DFT results

compound & space group & system & functional & remark & result \\
\hline
rhombohedral Cs$_2$SN$_2$ & R$\bar{3}$m & - & LDA & - & formation enthalpy -0.78 eV atom⁻¹ \\
tetragonal GaPt$_3$Ti$_2$ & P4/mmm & - & r²SCAN & - & mean atomic volume 15.5 Å3/atom \\
cubic GaCuLaCa & F$\bar{4}$3m & - & PBEsol & - & DOS within ~0.2 eV of E$_F$ 0.675 states/eV per atom; ⟨v$_F$⟩ 4.433 10⁵ m/s; VRH shear modulus G 26.27 GPa; Young's modulus (Voigt–Reuss–Hill average) 67.64 GPa; elastic stiffness c11 77.27 GPa; elastic stiffness c12 40.87 GPa \\
1T-NbTe$_2$ & - & -0.5% uniaxial strain parallel to [1$\bar{1}$00] & rVV10 & - & softest optical mode frequency at q = 0 (negative if unstable) 103.4 cm^-1 \\
Mg3HgTe4 & P-43m & - & r2SCAN+D4 & - & energy relative to the composition-weighted average of HgTe and MgTe in their F$\bar{4}$3m forms 9.014 meV/atom \\
hexagonal InPd$_2$Sr & P6$_3$/mmc & -1% uniaxial strain parallel to [11$\bar{2}$0] & HSE06 & without LO-TO splitting & ω$_{max}$(Γ) 182 cm^-1 \\
tetragonal ordered Cd$_{0.4}$Zn$_{0.6}$S$_{0.8}$Se$_{0.2}$ & I$\bar{4}$m2 & - & r2SCAN+D4 & - & static ε$_r$ 9.1 \\
tetragonal MgKRbGeO$_4$ & I$\bar{4}$ & - & SevenNet-l3i5 (machine-learned potential) & - & Debye temperature from elastic constants 303.7 K \\